Crystal & Case & Functional & Remark & Quadrupole coupling C_Q of ¹¹⁵In [MHz] & Field-gradient asymmetry η \\
\hline
amorphous 1:2:1 indium-gallium-zinc oxide & In atom (bonded to 5 O; 3.41 Å from the defect) at an O vacancy holding one H (charge +1; as H on metal; the missing O was bonded to 1 In and 2 Ga; nearest metals Ga at 1.9 Å, In at 2.0 Å, Ga at 2.9 Å, In at 3.1 Å and Zn at 3.3 Å) & DFT-r2SCAN & such values missed their lab check, which had only other elements; a learned potential made the glass; includes a lasting rearrangement of the glass & 173 & 0.46 \\
amorphous InGaO_x (In/Ga = 1/1) & In atom (bonded to 5 O at 2.08 to 2.26 Å), quenched, defect-free, sample ID 2 & DFT-r2SCAN & such values missed their lab check, which had only other elements; a learned potential made the glass & 185 & 0.56 \\